DFT results

When the gas-phase reaction ZnCl(OH) → ZnCl + OH is calculated with PBE0-D3(BJ), the Zn-O distance to the leaving ligand in the reactant is 1.756 Å, the total Wiberg-Mayer bond order to the leaving ligand is 0.50, the relaxed force constant of the bond that breaks is 376 N/m, the Bader charge on the leaving ligand in the reactant is -0.60 e and the electronic dissociation energy to unrelaxed fragments is 401 kJ/mol.